DFT results

(021) orthorhombic H$_4$NaPd$_3$ surface (Pbam) by r2SCAN → surface energy 0.6 J/m2
rock-salt SnP (Fm-3m), (311) surface by PBEsol → surface energy 0.7 J/m2
(101) monoclinic GaPtS surface (P2$_1$/c) by r2SCAN → surface energy 0.6 J/m2
(101) orthorhombic As$_3$Hg$_2$P surface (P2$_1$2$_1$2$_1$) by r2SCAN → surface energy 0.4 J/m2
(11-20) trigonal Ge$_3$SeTe$_2$ surface (P3m1) by r2SCAN → surface energy 0.3 J/m2
(10-14) rhombohedral As$_2$GaGeNa surface (R3m) by r2SCAN+rVV10 → surface energy 0.6 J/m2
MgSe (P63/mmc), (10-12) surface by r2SCAN+rVV10 → surface energy 0.8 J/m2
ZnGaAlGeN4 (I-4), (121) surface by r2SCAN → surface energy 2.5 J/m2
(211) orthorhombic F$_2$O surface (Aea2), alt. termination by r2SCAN+rVV10 → surface energy 0.1 J/m2
(0001) hexagonal IrNW$_2$ surface (P-6m2) by r2SCAN → surface energy 2.3 J/m2
(0001) rhombohedral GeSi surface (R-3m) by r2SCAN → surface energy 1.4 J/m2
(02-21) trigonal O$_2$Te surface (P3$_2$21) by r2SCAN (remark: perhaps lowered by a distortion) → surface energy 0.2 J/m2
(01-12) rhombohedral NPr surface (R3m) by r2SCAN+rVV10 (remark: may be polar) → surface energy 1.0 J/m2
Cs4Dy3BiSe2S6 (R-3m), (0001) surface by r2SCAN → surface energy 0.4 J/m2
(130) tetragonal Br$_4$OW surface (I4) by r2SCAN → surface energy 0.0 J/m2
CaSn(OH)2S2 (P-3m1), (0001) surface by r2SCAN+rVV10 → surface energy 0.1 J/m2
(111) tetragonal FeSi$_2$ surface (P4/mmm) by r2SCAN → surface energy 1.9 J/m2
ThNi2Si2 (P4/nmm), (103) surface, no spin by r2SCAN → surface energy 1.8 J/m2
(123) orthorhombic Ge$_5$Nb$_{19}$ surface (Pmmm) by r2SCAN → surface energy 2.1 J/m2
Ga4Al2P4S3 (Imm2), (100) surface by r2SCAN → surface energy 0.8 J/m2
CaGeO3 wollastonite (P-1), (10-1) surface by r2SCAN → surface energy 0.8 J/m2
(10-12) rhombohedral Al$_6$C$_5$ surface (R-3c) by r2SCAN (remark: perhaps lowered by a distortion) → surface energy 0.5 J/m2
KCu4S3 (P4/mmm), (101) surface by r2SCAN → surface energy 0.4 J/m2
(01-18) rhombohedral C$_7$Mo$_4$Ti$_3$ surface (R-3m) by r2SCAN → surface energy 2.8 J/m2